Calculated properties

Task: estimate the rVV10 result for tetragonal AgSnBi in I4mm (remark: doubtful).
Answer: mean Fermi velocity ⟨vF⟩ 8.159 10⁵ m/s

Task: estimate the vdW-DF2 result for Pt5SSe8Te in P3m1 (+0.75% biaxial strain in the (0001) plane).
Answer: DOS near EF (about ±0.4 eV) 0.276 states/eV per atom

Q: What does rVV10 give for monoclinic C₇F₅N in Pc?
A: The calculated direct gap Eg,dir is 3.559 eV.

Q: What does r2SCAN+D3(BJ) give for Sn2PtS3Se3 in P3m1?
A: The electron effective mass is 0.42 mₑ.

Q: What does MACE-MPA-0 (machine-learned potential) give for Ta4RhNi in I422 (remark: without LO-TO splitting)?
A: The maximum zone-center phonon frequency (no LO-TO splitting) is 244 cm^-1.

Q: What does hybrid DFT (HSE06) give for orthorhombic CoPd₂ in Cmcm (magnetic ordering: 90° spiral)?
A: The calculated band-gap energy is 0.00 eV.

Q: What does PET-OMat-S+D3(BJ) (machine-learned potential) give for trigonal HfSn₂SSe₅ in P3m1?
A: The lowest zone-center optical phonon frequency (negative if imaginary) is 17.38 cm^-1.

Q: What does DFT (r2SCAN) give for orthorhombic AgZn₅ in Cmmm (biaxial ε∥ = +2.4%, (001) plane)?
A: The lattice parameter a is 3.962 Å, the b lattice parameter is 12.11 Å, the lattice constant c is 3.709 Å, the mass density is 8.110 g/cm^3, the ⟨dNN⟩ is 2.691 Å and the shortest Zn–neighbor distance in the first coordination shell is 2.679 Å.

Task: estimate the DFT (r2SCAN) result for HfTa4N4 in I4/m.
Answer: mass density 15.03 g/cm^3, ⟨dNN⟩ 2.177 Å, lattice parameter a 6.959 Å, lattice constant c 4.373 Å and average of the 5 shortest interatomic distances from the Ta site 2.219 Å

Q: What does DFT (PBEsol) give for β-CuCNS in R3m (ε_[112̄0] = +0.8%, uniaxial)?
A: The hole eff. mass (directional harmonic avg.) is 0.643 mₑ, the total energy per atom referenced to zero strain is 0.095 meV atom⁻¹ and the σ_uniaxial (tensile > 0) is 0.307 GPa.

Q: What does hybrid DFT (HSE06) give for Ba2MoWO8 in I-4 (remark: doubtful)?
A: The hole eff. mass (directional harmonic avg.) is 3.253 mₑ.

Task: estimate the DFT (r2SCAN) result for orthorhombic V₅Ir in Cmmm (biaxial ε∥ = -1.5%, (100) plane).
Answer: DOS near EF (about ±0.2 eV) 0.681 states/eV per atom and half-trace of the in-plane stress tensor (compression negative) -5.805 GPa

Q: What does PET-OMAD-S (machine-learned potential) give for orthorhombic ZrNbW in Imma?
A: The compression modulus is 165 GPa.

Task: estimate the HSE12s result for hexagonal Zr₂FeN in P6₃/mmc.
Answer: calculated band-gap energy 0.00 eV

Q: What does DFT (r2SCAN) give for tetragonal TiAg₃ in I4/mmm?
A: The average volume per atom is 17.0 Å3/atom.

Q: What does DFT (r2SCAN) give for tetragonal PtPd₂Tl in P4/mmm ((001) in-plane biaxial strain of +1.6%, no out-of-plane cell relaxation)?
A: The DOS near EF (about ±0.2 eV) is 0.804 states/eV per atom, the mean Fermi velocity ⟨vF⟩ is 3.564 10⁵ m/s, the total energy per atom referenced to zero strain is 8.585 meV atom⁻¹ and the half-trace of the in-plane stress tensor (compression negative) is 4.948 GPa.